First-principles data

Formula, Symmetry, Case, Method, Result, experimental value
tetragonal Ga3 Ni4 Sn2, #139, -, DFT (PBEsol), energy of formation -0.28 eV/atom, -
monoclinic In2 Mg2 Se5, #6, -, r2SCAN+rVV10, energy of formation -1.01 eV/atom, -
RbNaLiTlF6, P21/c, -, r2SCAN meta-GGA, depth of the self-trapped electron's level 3.23 eV; electron self-trapping energy 1.36 eV; self-trapping energy of an electron on a metal or metalloid 1.36 eV, -
monoclinic Ca1 Cu12 Se24 Si6 Sr5, #5, (010) slab, r2SCAN meta-GGA, surface energy 0.23 J/m2, -
tetragonal Br2 Cs2 Hf1 I4, #136, -, r2SCAN+rVV10, volume 40.6 Å³/atom, -
monoclinic Mg15 O18 V2, #12, -, r2SCAN+U, energy of formation -2.95 eV/atom, -
tetragonal N15 Y13, #123, -, r2SCAN meta-GGA, mean surface energy of the equilibrium shape 0.34 J/m²; share of the equilibrium shape on its main form of face 78 %; flatness of the equilibrium shape 7.01; elongation of the equilibrium shape 1; sphericity of the equilibrium shape 0.51; formation energy of a 5 nm particle -1.698 eV per atom, -
trigonal Cu3 K1 S2, #164, -, r2SCAN meta-GGA, bulk modulus 20 GPa, -
monoclinic Bi1 Na3 O5 Sr1, #12, "(151) slab, against: water", band alignment in G0W0 (on r2SCAN's bands), ionisation energy by G0W0 6.30 eV; electron affinity by G0W0 2.75 eV; margin for making hydrogen at pH 7 by G0W0 1.28 eV; margin for making oxygen at pH 7 by G0W0 1.04 eV; limiting margin for splitting neutral water by G0W0 at the most stable face 1.04 eV, -
cubic LuN (lutetium nitride), #225, -, HSE06 hybrid DFT, theoretical band gap 0.81 eV, band gap 1.6 eV (rock-salt)
rhombohedral GdBO3 (gadolinium borate), #167, -, HSE06 hybrid DFT, theoretical band gap 6.70 eV, -
CaZn3Al2, P6/mmm, "neutral Zn vacancy, Zn-rich", r2SCAN meta-GGA, defect formation energy 0.26 eV, -